Calculated properties

## BPd<sub>4</sub>Pt<sub>2</sub>Y<sub>2</sub> (space group I4/mmm, #139), neutral H<sub>i</sub> center, 36-atom cell, from the pure elements
GGA-PBEsol results
formation energy E<sub>f</sub>: 0.6 eV